Computed values

compound & symmetry & method & result \\
\hline
TlNiCl3 & No. 194 & r2SCAN+rVV10 & volume 23.0 Å³/atom \\
beta-lithium aluminum hydride & - & DFT (r2SCAN) & mass that it can give off as H2 10.62 % \\
PrPdPtB & No. 153 & DFT-PBE & energy of formation -0.78 eV/atom \\
lanthanum vanadate & No. 88 & DFT-PBE & net moment 0.00 μB/atom \\